Calculated properties

Cu in Fm-3m, #225, atomic F_ads on the (100) face, on unreconstructed stepped (9 -1 1) with 11.4 Å terraces and step edges parallel to [011], one F every 7.6 Å along the step direction
functional: RPBE on rescaled PBEsol geometries
remark: not checked against measurements
E_terrace − E_step (total energies at the most stable site of each kind, positive if the step is preferred): 0.29 eV
step energy change Δβ per unit length (F moved from terrace to step): -38 meV/Å
log10 enrichment factor of the preferred step site over the preferred terrace site from dilute-limit Boltzmann statistics at 25 °C: 4.9
log10 enrichment factor of the preferred step site over the preferred terrace site from dilute-limit Boltzmann statistics at 200 °C: 3.1
log10 enrichment factor of the preferred step site over the preferred terrace site from dilute-limit Boltzmann statistics at 400 °C: 2.2